Calculated properties

LaMg3As3 in R3m
functional: r2SCAN with spin-orbit coupling
r2SCAN+SOC band gap: 0.94 eV

HfTiS6 in Pm
functional: r2SCAN with spin-orbit coupling
r2SCAN+SOC band gap: 0.83 eV

Lu2HfO4S in Cmc21
functional: r2SCAN with spin-orbit coupling
r2SCAN+SOC band gap: 3.97 eV

ThPtSn in F-43m
functional: r2SCAN with spin-orbit coupling
r2SCAN+SOC band gap: 0.74 eV

K$_2$PoTe$_2$ in #64
functional: r2SCAN with spin-orbit coupling
r2SCAN+SOC band gap: 0.29 eV

Mg4CdTe5 in R3m
functional: r2SCAN with spin-orbit coupling
r2SCAN+SOC band gap: 2.00 eV